| crystal | case | theory | remark | thermochemical threshold energy at 0 K [eV] |
|---|---|---|---|---|
| electron attachment to isolated Pt(NH2)(pentane-2,4-dionato) followed by cleavage to the Pt(NH2)⁻ anion and the neutral pentane-2,4-dionate radical | acac: acetylacetonato | B2GP-PLYP-D3(BJ)//ωB97X-D3(BJ) | not checked against measurements | 2.14 |